Calculated properties

r2SCAN ΔSCF on r2SCAN+rVV10 geometries gives a Ru atom (in C8H10O2Ru; bonded to 6 C, and to 2 Ru of the surface) of the adsorbed product of the step Ru(dmbd)(CO)3 → Ru(dmbd)(CO)2* + CO* (dmbd = 2,3-dimethylbutadiene) on Ru(0001)-(2×2) with 0.25 ML of O in hcp sites (at a coverage of 0.99/nm²) (remark: its lab check passed, but had no case like this; the product may have lower forms; less sure for a transition metal in a compound) a core-level Ru 3d5/2 binding energy (from the Fermi level, calibrated to one measured line) of 280.08 eV, a core-level Ru 3d5/2 binding-energy shift (relative to the substrate's own line) of 0.08 eV, an initial-state part of the Ru 3d5/2 shift (relative to the substrate's own line) of -0.40 eV and a final-state (screening) part of the Ru 3d5/2 shift (relative to the substrate's own line) of 0.48 eV. r2SCAN ΔSCF on r2SCAN+rVV10 geometries predicts that a surface Ru atom (bonded to 6 Al and 4 Ru, and to W and Cl of the adsorbate; 0.2 Å above the adsorbate-free surface's top heavy atom; one of 2 alike) beside reacted WCl5 (split into Cl3W (on Al and Ru) and 2 × Cl (on Al and Ru)) on clean RuAl(110) surface (at a coverage of 1.00/nm²) (remark: its lab check passed, but had no case like this; its calibration, in a metal, may not carry over; other products may be lower) has a core-level Ru 3d5/2 binding energy (from the Fermi level, calibrated to one measured line) of 279.48 eV.